Pb₃HgTe₄ [P4/mmm, no. 123] | r2SCAN+rVV10 (remark: doubtful: it includes the strain energy of another functional's geometry) | E_f -0.4 eV atom⁻¹
Zn₂Al₂Se₅ [P3̄m1, no. 164] | rVV10 | E_f -0.6 eV atom⁻¹
AgLaSn [P6₃/mmc, no. 194] | r2SCAN+SOC | E_f -0.7 eV atom⁻¹
In6TeS5 [Cm] | r2SCAN+D3(BJ) | E_f -0.7 eV atom⁻¹
YAuNiGe₂ [I4̄m2, no. 119] | r2SCAN+rVV10 (remark: doubtful: it includes the strain energy of another functional's geometry) | E_f -0.6 eV atom⁻¹
La4Ga4SeS [C2/m] | SevenNet-l3i5 (machine-learned potential) | E_f -1.3 eV atom⁻¹
MgS₂ [Pa3̄, no. 205] | GGA-PBEsol | E_f -1.0 eV atom⁻¹
MgCdZn3Se5 [R3m] | vdW-DF-cx (remark: doubtful: it includes the strain energy of another functional's geometry) | E_f -0.7 eV atom⁻¹
WAl₂ [Cmcm, no. 63] | GGA-PBEsol | E_f -0.1 eV atom⁻¹
B2 CoFe [Pm-3m] | HSE | E_f -0.4 eV atom⁻¹
RbHI2 [I4/mcm] | PBEsol+D3(BJ) | E_f -1.2 eV atom⁻¹
CaPtIn2 [Cmcm] | PET-OMat-S (machine-learned potential) | E_f -0.7 eV atom⁻¹
MgNiO₂ [P4/mmm, no. 123] | r²SCAN | E_f -2.0 eV atom⁻¹
Zr2VFe3 [R-3m] | HSE (remark: doubtful: it includes the strain energy of another functional's geometry) | E_f -0.1 eV atom⁻¹
InBiO₄ [Cmcm, no. 63] | HSE | E_f -0.9 eV atom⁻¹
Ta₂Al₃Sn [Fmmm, no. 69] | GGA-PBEsol | E_f 0.1 eV atom⁻¹